## Sr4InGa5Si2 (Imm2)
HSE12s results
density of states within about 0.4 eV of the Fermi level: 0.322 states/eV per atom

## BeCl4Cu2 (I-42m), pressurized to 4 GPa
GFN1-xTB (tight binding) results
volume: 19.1 Å³ per atom

## MgPb3S2Se2 (Pmm2)
vdW-DF2 results
mean electron mass: 0.17 electron masses

## In4TeSe2S (Cm)
r2SCAN+D3(BJ) results
hole mass (harmonic mean over directions): 0.279 m_e

## CSi2Sn5 (P3m1), pressurized to 2 GPa
PBEsol results
density of states within about 0.2 eV of the Fermi level: 0.277 states/eV per atom

## Nb5S6Ta (P-31m), under biaxial strain of +3% in the (0001) plane
HSE06 results
volume: 15.8 Å³ per atom

## AuSn (P-6m2), cell parameters taken from AuAl
WC results
density of states within about 0.2 eV of the Fermi level: 0.420 states/eV per atom

## AgGaHf (P-6m2)
PBEsol results
lowest optical phonon at the zone centre (negative if imaginary): 85.02 cm⁻¹

## Ca2Pt3Rh (R-3m)
HSE06 results
elastic constant C33: 253.3 GPa
elastic constant C44: 64.73 GPa
Poisson's ratio (Hill average): 0.287
longitudinal speed of sound in a polycrystal: 4.538 km/s
transverse speed of sound in a polycrystal: 2.481 km/s
elastic Debye temperature: 312.4 K

## AsK2Mg2Sb (P4mm)
PBEsol results
lowest optical phonon at the zone centre (negative if imaginary): 86.71 cm⁻¹
mean lattice thermal conductivity at 300 K: 2.642 W/(m K)
lattice thermal conductivity across the c axis at 300 K: 3.426 W/(m K)
mean lattice thermal conductivity at 300 K with a single isotope of each element: 2.677 W/(m K)

## Ta5V (P4/mmm), -3% uniaxial strain along [110]
HSE06 results
volume: 17.2 Å³ per atom

## Li2N2Ti (P-3m1)
GW (G0W0 from PBE) results
calculated band gap: 1.66 eV

## WPtAg (P4/nmm), -2.4% biaxial strain in the (001) plane
r2SCAN results
strain normal to the (001) plane: 2.675 %

## Ag2TiS3 (Cmc21)
GW (G0W0 from r2SCAN) results
calculated band gap: 1.37 eV

## HfS4Sr2 (Pbam), -0.5% strain applied along the [010] axis
r2SCAN+D3(BJ) results
calculated band gap: 1.85 eV

## Al3Ca3CoCu2Sr3 (Cm), pressurized to 2 GPa
HSE03+SOC results
calculated band gap: 0.00 eV